First-principles data

BaY2O4 (barium yttrium oxide) (Pnma, #62), diffusion of interstitial Ba, ion charge: 2, path: the easiest by r²SCAN on a learned potential's paths → migration energy barrier 1.11 eV
t-zirconia, vacancy-mediated O self-diffusion, ion charge: -2, path: the easiest by r²SCAN on a learned potential's paths → migration energy barrier 0.39 eV
bcc tungsten, diffusion of interstitial W, path: the easiest by r²SCAN on a learned potential's paths → migration energy barrier 0.15 eV
ZnSe (F-43m), Pd migration by the interstitial mechanism, zinc-blende, charge 0 by r²SCAN (remark: The lowest form's or the saddle's largest moves, in the smaller cell and then in HSE06, add up to over 0.8 Å, so HSE06's value is less sure) → three-dimensional migration energy 0.07 eV
zinc-blende gallium arsenide, diffusion of interstitial Ti, q=+1, unpaired electrons: 3 by r²SCAN → three-dimensional diffusion barrier 1.54 eV
bixbyite indium oxide, In-vacancy-assisted migration of In-site Be, q=-4 by r²SCAN (remark: The guest and the vacancy have formal charges of one sign, so they may repel, and be kept together only by the definition; this method missed its lab check) → three-dimensional diffusion barrier 1.94 eV
hafnium zirconium oxide (HfZr3O8) (P1, #1), vacancy-mediated O self-diffusion, ion charge: -2, path: the easiest by r²SCAN on a learned potential's paths → migration energy barrier 0.59 eV
wurtzite beryllium oxide, diffusion of interstitial Na, q=+1 by r²SCAN (remark: this method missed its lab check) → ΔEm for migration in the (0 0 1) plane 0.63 eV
orthorhombic perovskite lanthanum gallate, vacancy-mediated O self-diffusion, ion charge: -2, path: the easiest by r²SCAN on a learned potential's paths → migration energy barrier 0.34 eV
GaN, Sn migration by the interstitial mechanism, wurtzite, charge +2 by r²SCAN (remark: this method missed its lab check) → ΔEm for migration in the (0 0 1) plane 1.33 eV
bulk 2H-tungsten diselenide (P63/mmc, #194), Se-vacancy-assisted migration of Se-site N, q=+1 by r²SCAN → ΔEm for migration in the (0 0 1) plane 3.44 eV, peak energy of the highest guest-atom jump 3.44 eV
Mg-In compound Mg5In2 (Ibam, #72), diffusion of interstitial Mg, path: the easiest by r²SCAN on a learned potential's paths → migration energy barrier 0.12 eV
orthorhombic disilicon dinitride oxide, diffusion of interstitial Cl, q=-1 by CCSD(T) embedded in RPA+ (remark: this method missed its lab check) → ΔEm ([0 0 1] direction) 0.62 eV
AlN, In migration by the vacancy mechanism, wurtzite, on Al's site, paired with a vacancy of Al, charge -3 by RPA+ on r²SCAN's orbitals (remark: this method missed its lab check) → ΔEm for migration in the (0 0 1) plane 2.35 eV
zinc-blende boron arsenide, diffusion of interstitial O, q=0 by r²SCAN (remark: this method missed its lab check) → three-dimensional diffusion barrier 2.47 eV
α-quartz silica, diffusion of interstitial He, q=0 by HSE06 (remark: this method missed its lab check) → ΔEm ([0 0 1] direction) 0.26 eV
bixbyite yttrium oxide (Ia-3, #206), diffusion of interstitial Zn, q=0 by HSE06 (remark: In r2SCAN a form with the displaced host atom further from the guest, or the host further rearranged, lies up to 0.4 eV below the lowest compact form) → three-dimensional migration energy 0.30 eV
Al2O3 (C2/m), F migration by the interstitial mechanism, θ-phase, charge -1 by r²SCAN → barrier to migration in the [0 1 0] direction 0.69 eV, upper limit of the migration energy within the (0 0 1) plane 1.80 eV, three-dimensional diffusion barrier (upper limit) 2.20 eV
barium gold phosphide (BaAu2P4) (Fddd, #70), vacancy-mediated Ba self-diffusion, ion charge: 2, path: the easiest by r²SCAN on a learned potential's paths → migration energy barrier 2.73 eV
polar orthorhombic hafnium oxide, Hf-vacancy-assisted migration of Hf-site Mg, q=-6 by HSE06 (remark: The guest and the vacancy have formal charges of one sign, so they may repel, and be kept together only by the definition; this method missed its lab check) → ΔEm ([0 0 1] direction) 2.45 eV
zinc-blende aluminum arsenide, diffusion of interstitial B, q=-1 by HSE06 → three-dimensional diffusion barrier 0.39 eV
zircon-type ZrSiO4 (I41/amd, #141), diffusion of interstitial Br, q=-1 by r²SCAN (remark: In r2SCAN a form with the displaced host atom further from the guest, or the host further rearranged, lies up to 1.1 eV below the lowest compact form) → barrier to migration in the [0 0 1] direction 0.12 eV, three-dimensional diffusion barrier (upper limit) 1.18 eV
MnPd2 (Pnma), Pd migration by the vacancy mechanism, path: the easiest by r²SCAN on a learned potential's paths → migration energy barrier 1.00 eV
B-tantalum pentoxide, vacancy-mediated O self-diffusion, ion charge: -2, path: the easiest by r²SCAN on a learned potential's paths → migration energy barrier 1.36 eV